Calculated properties

| formula | symmetry | system | functional | remark | mean electron mass [m_e] |
|---|---|---|---|---|---|
| Cd5ZnS6 | Cm | - | r2SCAN | - | 0.16 |
| rhombohedral Mg2TiGeO6 | #146 | - | r2SCAN | doubtful | 2.42 |
| monoclinic Mg2GeSnN4 | #7 | +2% biaxial strain in the (001) plane | PBE | - | 0.18 |
| trigonal ordered GaTe0.25Se0.75 | #156 | - | PBE+D4 | - | 0.08 |